Computed values

LiMnF$_{3}$ (R$\bar{3}$c, rhombohedral) by WC (remark: not the ground state; doubtful: it includes the strain energy of another functional's geometry) -> ΔE relative to Pccn 31.21 meV per atom